r²SCAN predicts that Sn on Hf's site next to Zr on Hf's site in monoclinic HfO2 [P21/c] (charge 0) has a Bader charge of one O atom 2.9 Å from the defect center (higher value of the 2 types at that distance) of -1.30 e, an O Bader charge (mean of 2 atoms, 3.0 Å from defect centre) of -1.31 e, a Bader charge on a single Hf atom at 3.1 Å from the defect centre of 2.65 e, a Bader charge on a single O atom at 3.2 Å from the defect centre of -1.34 e, a Bader charge on a single O atom at 3.6 Å from the defect centre of -1.33 e and a Bader charge on a single O atom at 3.8 Å from the defect centre of -1.35 e.
r²SCAN predicts that C on O's site next to Ga on Zr's site in monoclinic ZrO2 [P21/c] (charge +3, on the O site with 3 Zr at 2.05 to 2.16 Å) has a Bader charge on a single O atom at 3.1 Å from the defect centre of -1.31 e, a Bader charge on a single Zr atom at 3.2 Å from the defect centre of 2.64 e, a Bader charge on a single O atom at 3.4 Å from the defect centre of -1.36 e, a Bader charge on a single O atom at 3.8 Å from the defect centre of -1.31 e, a Bader charge on a single O atom at 3.9 Å from the defect centre of -1.32 e and a Bader charge on a single O atom at 4.0 Å from the defect centre of -1.31 e.